Calculated properties

## MgO (magnesium oxide), H-Sc pair (H(i)–Sc(Mg)), charge +1, spin 1/2, about C3v symmetry, nucleus: Mg with 6 O at 2.08 to 2.11 Å, 3.38 Å from the atom with the most spin, mean of 3 alike
r²SCAN on HSE06 geometries results
remark: this charge is never the stable one; the isotropic part lacks core polarization
²⁵Mg Fermi contact term a_iso: -0.67 MHz
axial component b of the ²⁵Mg hyperfine tensor (A∥ = A_iso + 2b): -0.20 MHz